Simulation summary

At the DFT (PBEsol) level, LaRu2ScSn2 (space group P4mm) shows a lowest zone-centre optic mode frequency (negative when imaginary) of 84.13 cm^-1, a phonon-limited basal-plane resistivity at room temperature of 48.72 μΩ·cm, a 300 K lattice-scattering resistivity along c of 77.95 μΩ·cm, a total EPC strength λ of 0.352 and an electronic mean free path at room temperature of 4.426 nm.
At the MACE-MPA-0 (machine-learned potential) level, CaMg2Pt2 (space group I4/mmm) shows a shear modulus (VRH average) of 26.76 GPa, a Young's modulus (Voigt–Reuss–Hill average) of 71.69 GPa, a stiffness matrix element C11 of 95.70 GPa, a stiffness matrix element C12 of 51.01 GPa, a stiffness matrix element C13 of 63.10 GPa and a stiffness matrix element C33 of 145.5 GPa.
At the optPBE-vdW level, B2Cl3I3 (space group P-6) (at 0.5 GPa) shows a lowest zone-centre optic mode frequency (negative when imaginary) of 34.23 cm^-1.
According to DFT (r2SCAN), B2V (space group R-3m) (on the lattice of WB2) has a mean nearest-neighbour distance of 1.921 angstrom and a mean distance d_avg of the 10 nearest atoms from the V site of 2.342 angstrom.
At the rSCAN level, CaLaNi (space group I4mm) shows a V/N of 27.7 A^3/atom.
According to DFT (PBEsol), Al2RuW (space group Ama2) (on the lattice of WRuIr2) has a ρ(300 K) of 157.0 μΩ·cm.
At the MACE-MPA-0 (machine-learned potential) level, Cu3S4Ti (space group P-43m) shows a bulk modulus B of 34 GPa.
According to MS-PBEl, HfTiAl2 (space group P4/mmm) has a V/N of 17.5 A^3/atom.